At the r2SCAN+SOC level, the (110) surface of BaSr2Zn in P4/mmm (5.6 Å film) shows a work function of 2.46 eV. According to DFT-r2SCAN, a (110)-oriented CsCl-type GaRh surface (slab thickness = 10.6 Å) has a work function of 4.91 eV. According to DFT-r2SCAN, a (100)-oriented Ge₃Nb₄Ti surface in I4/mcm, no. 140 (slab thickness = 10.1 Å) has a work function of 4.34 eV. At the DFT-r2SCAN level, a slab model of the (110) surface of Co₂Fe₃Mn₂ (thickness: approx. 11 Å, indexing: ordered cell, substitution: Pd for outermost Co) (remark: doubtful) shows a work function of 4.45 eV. According to DFT-PBEsol, a slab model of the (001) surface of IrRh₂ (around 11 angstroms thick, outermost iridium swapped out for platinum) has a work function of 5.47 eV. According to TASK, a (010)-oriented Sc₃SeTe surface in P2₁/m, no. 11 (slab thickness = 7.8 Å) has a work function of 2.86 eV. According to DFT-r2SCAN, a (11-20)-oriented CoCu₃Ni₃ surface in R3m, no. 160 (slab thickness = 6.2 Å) has a work function of 4.38 eV. At the DFT-PBEsol level, the (110) surface of TiTaFeCo in F-43m (6.3 Å film) shows a work function of 4.44 eV. According to DFT-PBEsol, a slab model of the (001) surface of Fe₂Pt₂V (film thickness ca. 8 Å, Miller indices {110} in the underlying tetragonal lattice, Ir substitution at the outermost Pt positions) (remark: doubtful) has a work function of 4.64 eV. At the DFT-PBEsol level, a (10-10)-oriented NiPd₂Sb₆ surface in P-31m, no. 162 (slab thickness = 11.4 Å) shows a work function of 4.64 eV. At the DFT-HSE06 level, the (100) surface of Ti2Al3 in I4/mmm (5.6 Å film) shows a work function of 3.50 eV. According to DFT-r2SCAN, the (101) surface of Mn2B in I4/mcm (6.3 Å film) (remark: doubtful) has a work function of 4.52 eV. At the DFT-PBEsol level, the (11-20) surface of NdCuSi in P63/mmc (4.1 Å film) shows a work function of 3.61 eV. According to DFT-PBEsol, a (001)-oriented NiPd surface in C2/m, no. 12 (slab thickness = 17.3 Å) has a work function of 5.00 eV. At the DFT-r2SCAN level, the (11-20) surface of Ti3Cu4Al2 in P-3m1 (4.2 Å film) shows a work function of 4.13 eV. At the DFT-r2SCAN level, a (100) film of ScAgGa (about 9 Å thick ({11-20} on the underlying hexagonal axes), with Mg for the outermost Ag) shows a work function of 4.08 eV. According to HISS, a (110)-oriented AgAl₅Co₄ surface in P4/mmm, no. 123 (slab thickness = 4.0 Å) has a work function of 4.46 eV. At the DFT-PBEsol level, a (0001) film of MoPt3Pd3 (about 9 Å thick (on the ordered crystal's own axes), with Ni for the outermost Pd) shows a work function of 5.28 eV. According to DFT-PBEsol, a (110)-oriented ordered Sr₀.₅Ca₂.₅Zn₂ surface in P4/mmm, no. 123 (slab thickness = 5.2 Å) has a work function of 2.91 eV. According to vdW-DF3-opt2, a (100)-oriented In₃Ru surface in P4₂/mnm, no. 136 (slab thickness = 17.5 Å) has a work function of 4.25 eV. At the SCAN+rVV10 level, a 2D sheet of Bi₂InTe₄ in R-3m, no. 166 (thickness 1 layer) shows a work function of 4.76 eV. According to DFT-PBEsol, a (010)-oriented C₂Sc₂V surface in C2/c, no. 15 (slab thickness = 14.5 Å) has a work function of 2.91 eV. According to HSEsol, a (110)-oriented TaTi₈ surface in I4/mmm, no. 139 (slab thickness = 12.2 Å) has a work function of 3.94 eV. According to DFT-r2SCAN, the (001) surface of RuAl2 in Fddd (11.0 Å film) has a work function of 4.53 eV.